Simulation summary

gas-phase reaction P(OiPr)3 + NH3 → P(NH2)(OiPr)2 + iPrOH; ωB97M(2)//PBE0-D3(BJ) (remark: not checked against measurements); enthalpy of reaction at 298 K: 44.7 kJ mol⁻¹
CH₃CH(CH)CH₃ adsorbed on the Al/Ni-terminated NiAl(110) surface; r2SCAN+rVV10//rev-vdW-DF2 (remark: the same calculation in rev-vdW-DF2 missed its lab check); ΔE_form (ref. CH₄(g) and H₂(g)): 3.40 eV
Mo(110)-(2×1)-O (0.5 ML, threefold hollow sites), tetrakis(dimethylamido)hafnium adsorbed, supercell area 1.12 nm², p_gas = 10 Pa; transition-state theory on optB88-vdW//r2SCAN+rVV10 (remark: not checked against measurements; the adsorbed molecule has a nearly broken bond); log10 θ_mol,eq (fractional, non-reactive) at 250 °C: 0.0
gas-phase dissociative ionization e⁻ + Ru(NMe2) → Ru⁺ + NMe2 + 2 e⁻; CCSD(T)//ωB97X-D3(BJ) (remark: not checked against measurements; an atom's spin-orbit lowering may be too small); thermochemical onset at 0 K: 9.51 eV
a 5-atom Cu cluster on α-cristobalite SiO2(101) with 4.9 Cl per nm², lowest form found, unreacted with the surface; rev-vdW-DF2 (remark: the same calculation in r2SCAN+rVV10 missed its lab check); binding energy per atom relative to isolated adatoms (positive = bound): 1.65 eV; formation energy per atom with respect to bulk metal: 1.76 eV; mean adsorption energy per atom relative to free atoms (positive = exothermic): 1.84 eV; E_3 + E_2 − EN (adsorbed clusters, N the total number of atoms): 1.83 eV
isolated system of one neutral yttrium atom and one neutral gold atom, lowest-energy electronic state found; scalar-relativistic r2SCAN; energy of the next electron configuration found above the lowest at 1.8 Å separation: 0.07 eV; energy of the next electron configuration found above the lowest at 2 Å separation: 0.25 eV; energy of the next electron configuration found above the lowest at 2.2 Å separation: 0.26 eV
clean (0001) surface of ruthenium, reaction [C4H9S]* + AlMe3 → Me* + [C4H9S]AlMe2* (AlMe3 = trimethylaluminium) at a full inhibitor layer of butanethiol (bound by BuSH → C4H9S* + ½ H2; 5.7 per nm²), less one molecule per cell,, lateral cell area: 1.57 nm²; rev-vdW-DF2//r2SCAN+rVV10 (remark: not checked against measurements; the top may be a constrained point on the way into the layer); energy of the transition state with respect to the separated reactants: -0.04 eV
one Ag atom on free-standing graphene with a four-atom hole (one C and its three neighbours); HSE06+rVV10 on r2SCAN+rVV10 geometries (remark: not checked against measurements; leaving the opening costs more; this method shows no barrier at that structure); Eb for penetration through the sheet, from the most stable site: -0.09 eV